Computed values

[PET-OMAD-S (machine-learned potential)] TiSiC2 [Cm]: atomic volume = 11.6 Å3/atom
[r²SCAN] MgRh2B2 [I4/mmm]: atomic volume = 11.6 Å3/atom
[r2SCAN+SOC] Ra2LaMoO6 [Fm-3m], -1.5% biaxial strain parallel to (001): atomic volume = 16.1 Å3/atom
[GGA-PBEsol] TiCr5 [C2/m], -0.8% biaxial strain in the (010) plane: atomic volume = 11.7 Å3/atom
[GGA-PBEsol] ordered Rb0.5K0.5Cl [R-3m]: atomic volume = 32.7 Å3/atom
[r²SCAN] PtRh [P-6m2]: atomic volume = 14.6 Å3/atom
[HSE03] Ti4W [I4/m]: atomic volume = 17.0 Å3/atom
[OFR2] Hf4CN3 [I4/mmm]: atomic volume = 11.6 Å3/atom